Calculated properties

| Crystal | Symmetry | Theory | Theoretical excess of the least direct gap over the band gap in GLLB-SC [eV] |
|---|---|---|---|
| CsAlMo2O8 | P-3m1, trigonal | GLLB-SC | 0.00 |
| Ba2ZnAsN | P21/m, monoclinic | GLLB-SC | 0.00 |